DFT results

HSE06-D3(BJ)//r²SCAN+rVV10 gives the reaction BH3(g) → BH2* + H* (dissociative adsorption; BH2 goes to the Ge atom and H to the Si atom) at neighbouring atoms of two dimers in one row (bare Si and bare Ge) on clean (001) surface of silicon with 2×1 periodicity (2.36 nm² supercell) (remark: r2SCAN+rVV10 missed its lab check on barriers; a higher saddle may lie on the way; the saddle covers only a later part of the step) a transition-state energy relative to the adsorbed state of 1.15 eV, a transition state energy with respect to the isolated reactants of -0.99 eV and a reverse reaction barrier of 0.34 eV.

HSE06-D3(BJ)//r²SCAN+rVV10 gives the reaction O-H* + MoO2Br2 → O-MoOBr2(OH)* on amorphous WO3 with an OH density of 4.1 nm⁻², as a model of native W oxide (surface cell area 1.46 nm²) (remark: r2SCAN+rVV10 missed its lab check on barriers; a lower path may exist; one patch of a glass that a learned potential made) a ΔE‡ (from the adsorbed state) of 0.46 eV and a TS energy relative to separated reactants of -0.27 eV.

rev-vdW-DF2//r²SCAN+rVV10 predicts that the reaction O-H* + Ru(EtCp)(dmpd) → O-Ru(EtCp)* + Hdmpd (first ligand exchange; dmpd = 2,4-dimethylpentadienyl) on monoclinic HfO2(-111) with hydroxyl coverages of 2.3 OH/nm² (terminal) and 2.3 OH/nm² (bridging) (1.31 nm² supercell) (remark: r2SCAN+rVV10 missed its lab check on barriers; the saddle may be that of another motion) has a transition-state energy relative to the adsorbed state of 1.27 eV, a transition state energy with respect to the isolated reactants of 0.40 eV, an activation energy of the reverse reaction starting from the adsorbed products of 0.74 eV and an energetic span δE, max(Ej − Ei) with state j after state i, desorption included of 2.12 eV.

rev-vdW-DF2//r²SCAN+rVV10 gives the etch step (*Cl)2(*N)GaCl → the surface without it + GaCl3(g) (GaCl3 leaving; once the site has reacted with 3 Cl2) on unpassivated GaN(10-10) surface (cell area 0.99 nm²) (remark: not checked against measurements; it's only for a move to another site; the saddle may be that of another motion) a kinetic barrier of 0.78 eV, a reverse barrier from an intermediate of 1.69 eV and a maximum energy increase from any state to any later state along the reaction path, counting desorption of 2.72 eV.

rev-vdW-DF2//r²SCAN+rVV10 predicts that the reaction O-SiMe2(NMe2)* + O3 → O-SiMe2(NMeCH2-OOOH)* (oxidant's insertion; following O-H* + SiMe2(NMe2)2 → O-SiMe2(NMe2)* + HNMe2; the grafted Si is bonded to one O of the surface) on α-cristobalite SiO2(101) surface with a single-silanol density of 4.9 nm⁻² (1.63 nm² supercell) (remark: not checked against measurements; a lower path may exist; one determinant describes ozone poorly; the surface has already gained unpaired spins) has a transition-state energy relative to the adsorbed state of 0.08 eV.

rev-vdW-DF2//r²SCAN+rVV10 predicts that the etch step (*O)2(*SiH)SiF + HF(g) + H2O(g) → (*O)2SiF2 + *SiH2 + H2O(g) (HF breaking the Si-Si dimer bond, with H2O as the proton's relay; O inserted in two of its back bonds) on mono-H-terminated Si(100)-(2×1) (one H bonded to each dimer atom) (1.18 nm² supercell) (remark: r2SCAN+rVV10 missed its lab check on barriers) has a ΔE‡ relative to the adsorbed state of 1.17 eV, a TS energy relative to separated reactants of 0.42 eV and an Ea,rev (from the adsorbed products) of 2.41 eV.

r²SCAN+rVV10 gives the reaction Mo(NtBu)2(NMe2)2 → Mo(NtBu)(NMe2)2* + NtBu* (Mo(NtBu)2(NMe2)2 = bis(tert-butylimido)bis(dimethylamido)molybdenum) on clean Ru(0001) surface (surface cell area 1.57 nm²) (remark: this method missed its lab check on barriers; other bonds change too) a ΔE‡ (from the adsorbed state) of 0.44 eV, a TS energy relative to separated reactants of -3.76 eV and a greatest barrier out of a local minimum on the reaction path of 0.55 eV.

RPBE//r²SCAN+rVV10 predicts that the etch step HBr(g) → Br (on 3 Au) + H (on 1 Au) (HBr breaking its H-Br bond) on clean Au(111) surface (1.16 nm² supercell) (remark: not checked against measurements) has a ΔE‡ relative to the adsorbed state of 0.51 eV, a TS energy relative to separated reactants of 0.65 eV, an Ea,rev of 0.23 eV and a highest overall barrier between any state and a later state on the energy profile of 0.65 eV.